Simulation summary

(benzene)(1,3-cyclohexadiene)ruthenium adsorbed on a full inhibitor layer of acetic acid (bound by AcOH → C2H3O2* + ½ H2; 5.6 per nm²), less one molecule per cell, on clean TiN (100) facet (cell footprint 1.78 nm²) was studied in r2SCAN+rVV10 (remark: its electronic state is in doubt), where its shortest C–Ti distance between the molecule and the surface (C in the molecule, Ti in the surface) equals 3.18 angstrom, its Δz of the precursor's Ru from the undisturbed layer's top heavy atom, positive above it equals 0.9 angstrom and its adsorbate net charge from Bader analysis equals 0.01 e.